Calculated properties

Mo₃Nb₂Ta₄ [P3̄m1], lattice parameters set to Nb₂W₄Mo₃ values by DFT-r2SCAN => density of states within about 0.2 eV of the Fermi level 0.832 states/eV per atom
GaMnPd₂ [Fm3̄m] by optPBE-vdW => density of states within about 0.2 eV of the Fermi level 0.502 states/eV per atom, mean Fermi velocity 6.263 10⁵ m/s, spin polarisation near the Fermi level -21.36 %, largest spin moment on one atom 3.798 μB
Al₅NiPd₄ [P4/mmm], lattice parameters set to NiCu₄Al₅ values by DFT-PBEsol => density of states within about 0.2 eV of the Fermi level 0.317 states/eV per atom
DyMn2O6 [P-31m] by DFT-r2SCAN (remark: not the ground state) => density of states within about 0.2 eV of the Fermi level 0.950 states/eV per atom, spin polarisation near the Fermi level 0.99 %, largest spin moment on one atom 5.075 μB
Hf2Cu2Si2AsP [P4mm] by DFT-HSE06 => density of states within about 0.2 eV of the Fermi level 0.104 states/eV per atom, shear modulus (Hill average) 91.50 GPa, Young's modulus (Hill average) 225.4 GPa, elastic constant C11 271.7 GPa, elastic constant C12 91.76 GPa, elastic constant C13 85.63 GPa
AuGeLu [P6₃mc], -2% [11̄00] uniaxial strain by DFT-PBEsol => density of states within about 0.2 eV of the Fermi level 0.197 states/eV per atom, Drude plasma energy (mean over directions) 1.666 eV, resistivity times mean free path, ρλ (mean over directions) 84.58 10⁻¹⁶ Ω m², energy relative to the unstrained cell 2.906 meV/atom, uniaxial stress, positive in tension -2.442 GPa
CuNiSi4 [R-3m] by DFT-HSE06 => density of states within about 0.2 eV of the Fermi level 0.246 states/eV per atom, shear modulus (Hill average) 20.75 GPa, Young's modulus (Hill average) 59.23 GPa, elastic constant C11 182.0 GPa, elastic constant C12 102.8 GPa, elastic constant C13 124.5 GPa
Mg2NiSi [P63/mmc] by DFT (LDA) => density of states within about 0.2 eV of the Fermi level 0.332 states/eV per atom
Mg2PtCu [I4/mmm], on the lattice of Mg2PtPd by DFT-PBEsol => density of states within about 0.2 eV of the Fermi level 0.344 states/eV per atom, mean Fermi velocity 9.323 10⁵ m/s, Drude plasma energy (mean over directions) 7.541 eV, Drude plasma energy (in the basal plane) 7.430 eV, Drude plasma energy (along c) 7.758 eV, resistivity times mean free path, ρλ (mean over directions) 8.861 10⁻¹⁶ Ω m²
CuPt₂Ti [I4/mmm] by rSCAN => density of states within about 0.2 eV of the Fermi level 0.425 states/eV per atom, mean Fermi velocity 5.024 10⁵ m/s
AlCuIrNi [F4̄3m] by DFT-PBEsol => density of states within about 0.2 eV of the Fermi level 0.473 states/eV per atom, mean Fermi velocity 4.300 10⁵ m/s, shear modulus (Hill average) 67.98 GPa, Young's modulus (Hill average) 184.7 GPa, elastic constant C11 251.0 GPa, elastic constant C12 200.8 GPa
MgSnZr₂ [P4/mmm] by DFT (LDA) => density of states within about 0.2 eV of the Fermi level 0.845 states/eV per atom, mean Fermi velocity 3.963 10⁵ m/s
NiAs-type SnCu [P63/mmc], +1.2% biaxial strain in the (10-10) plane by DFT-r2SCAN => density of states within about 0.2 eV of the Fermi level 0.322 states/eV per atom, mean Fermi velocity 11.80 10⁵ m/s, energy relative to the unstrained cell 2.119 meV/atom, mean in-plane stress, positive in tension 1.525 GPa
GePtV [P2₁/m] by r2SCAN+SOC => density of states within about 0.2 eV of the Fermi level 0.493 states/eV per atom
GaPdZr₂ [P4/mmm] by DFT (LDA) => density of states within about 0.2 eV of the Fermi level 0.647 states/eV per atom
Hf₂Si [I4/mcm], under biaxial strain of -1.2% in the (001) plane by HSEsol => density of states within about 0.2 eV of the Fermi level 0.333 states/eV per atom, energy relative to the unstrained cell 5.133 meV/atom, mean in-plane stress, positive in tension -3.809 GPa
AsAu₂CuSe₄ [I4̄2m] by r2SCAN+SOC => density of states within about 0.2 eV of the Fermi level 0.467 states/eV per atom
Pt2NiAl3 [R3m], +1% biaxial strain in the (11-20) plane by mBEEF => density of states within about 0.2 eV of the Fermi level 0.452 states/eV per atom
HfSe₂Te₂Ti [P3m1], under biaxial strain of -2% in the (0001) plane by rVV10 => density of states within about 0.2 eV of the Fermi level 0.367 states/eV per atom, energy relative to the unstrained cell 6.354 meV/atom, mean in-plane stress, positive in tension -1.983 GPa
AgMgPtZn [F4̄3m] by PBEsol+SOC => density of states within about 0.2 eV of the Fermi level 0.319 states/eV per atom
TiNb3C2 [P3m1] by DFT-PBEsol => density of states within about 0.2 eV of the Fermi level 0.753 states/eV per atom, Drude plasma energy (mean over directions) 3.035 eV, Drude plasma energy (in the basal plane) 3.180 eV, Drude plasma energy (along c) 2.721 eV, resistivity times mean free path, ρλ (mean over directions) 14.01 10⁻¹⁶ Ω m², resistivity times mean free path, ρλ (in the basal plane) 12.88 10⁻¹⁶ Ω m²
Au₂BaGaGe [I4̄m2], under biaxial strain of -2.25% in the (110) plane by DFT-r2SCAN => density of states within about 0.2 eV of the Fermi level 0.429 states/eV per atom, energy relative to the unstrained cell 4.791 meV/atom, mean in-plane stress, positive in tension -1.480 GPa
S₂V [R3m], -1.2% [11̄00] uniaxial strain by DFT (LDA) => density of states within about 0.2 eV of the Fermi level 1.012 states/eV per atom, mean Fermi velocity 1.979 10⁵ m/s, largest spin moment on one atom 0.000 μB
C15b Cu₅Zr by DFT-PBEsol => density of states within about 0.2 eV of the Fermi level 0.568 states/eV per atom, Drude plasma energy (mean over directions) 4.080 eV, resistivity times mean free path, ρλ (mean over directions) 10.72 10⁻¹⁶ Ω m²